Crystal, Symmetry, Case, experiment, Method, Remark, Result
hexagonal GaN, -, +1% equibiaxial strain in (10-10), unstrained GaN (P63mc): band gap = 3.4 eV (bulk), HSE06 hybrid DFT, -, "calculated direct gap Eg,dir 3.066 eV; strain energy per atom 2.921 meV atom⁻¹; mean in-plane stress σ∥ (positive = tensile) 3.990 GPa"
tetragonal Ca2SrSi, P4/mmm, -, -, HSE06 hybrid DFT, -, formation energy per atom -0.10 eV atom⁻¹
orthorhombic SnTi2PbO6, Amm2, -, -, DFT (PBEsol), without LO-TO splitting, ω_max(Γ) 813 cm-1
α-rhombohedral B, -, +2.4% equibiaxial strain in (0001), -, r2SCAN meta-GGA, -, strain energy per atom 13.79 meV atom⁻¹; mean in-plane stress σ∥ (positive = tensile) 12.00 GPa
CsKLi4LaAcAs4, Cm, -, -, DFT (PBEsol), -, calculated band-gap energy 1.04 eV
rhombohedral SnPb3O6, R-3, -, -, MACE-MPA-0 (machine-learned potential), -, formation energy per atom -1.30 eV atom⁻¹
Al2P, C2/m, -, -, BEEF-vdW, -, density of electronic states g(E) within roughly 0.4 eV on either side of the Fermi level 0.401 states/eV per atom
tetragonal Mo2SrSi2C, P4/mmm, sheared by +1.2% between the [100] and [001] axes, -, HSE06 hybrid DFT, -, density of electronic states g(E) within roughly 0.2 eV on either side of the Fermi level 0.274 states/eV per atom; strain energy per atom 0.705 meV atom⁻¹; stress in shear 1.155 GPa
rhombohedral Ag3PtTa2, R-3m, -, -, HSE06 hybrid DFT, without LO-TO splitting, ω_max(Γ) 328 cm-1
Zr3S4Te2, P3m1, -2% biaxial strain in the (0001) plane, -, HSE12s, -, density of electronic states g(E) within roughly 0.2 eV on either side of the Fermi level 0.199 states/eV per atom
orthorhombic NbInTlNaTe4, I222, -, -, r2SCAN meta-GGA, -, lowest zone-center optical phonon frequency (negative if imaginary) 23.56 cm-1
rhombohedral ordered PbS0.25Se0.75, R-3m, -, -, r2SCAN meta-GGA, without LO-TO splitting, ω_max(Γ) 206 cm-1
cubic Mg2GeSe4, Fd-3m, -, -, rSCAN, -, V/N 23.0 Å3/atom
trigonal SrPb2S3, P-3m1, -, -, MS2, doubtful: it includes the strain energy of another functional's geometry, formation energy per atom -1.13 eV atom⁻¹
orthorhombic Mg5Ti3, Pmmm, -, -, DFT (PBEsol), -, V/N 19.5 Å3/atom
monoclinic Al2Ag2SO3, Pc, -, -, r2SCAN meta-GGA, -, formation energy per atom -1.81 eV atom⁻¹
MgSnPAs, R3m, -, -, HSE06 hybrid DFT, -, V/N 26.4 Å3/atom
tetragonal TaKP2, I-42d, -, -, DFT (PBEsol), -, formation energy per atom -0.21 eV atom⁻¹
Li3Sr3P2Sb, P-62m, -, -, PET-OMAD-S (machine-learned potential), -, formation energy per atom -0.98 eV atom⁻¹
rhombohedral Zn3Cd2S2Se3, R3m, +1% equibiaxial strain in (11-20), -, Stillinger-Weber (force field), without LO-TO splitting, ω_max(Γ) 423 cm-1
La2YO3, P-3m1, +1.2% biaxial strain in the (0001) plane, -, MACE-MPA-0 (machine-learned potential), -, lowest zone-center optical phonon frequency (negative if imaginary) 96.29 cm-1
tetragonal InCuBe2S4, I-42m, -, -, r2SCAN meta-GGA, -, lowest zone-center optical phonon frequency (negative if imaginary) 109.6 cm-1; ⟨ε∞⟩ 6.115; directionally averaged long-wavelength refractive index 2.473; birefringence (ne − no) 0.059
cubic Ir7Fe, Fm-3m, -, -, r²SCAN+SOC, not the ground state; doubtful, density of electronic states g(E) within roughly 0.2 eV on either side of the Fermi level 0.793 states/eV per atom
rhombohedral Li5H4F, R-3m, -, -, DFT (PBEsol), without LO-TO splitting, ω_max(Γ) 1107 cm-1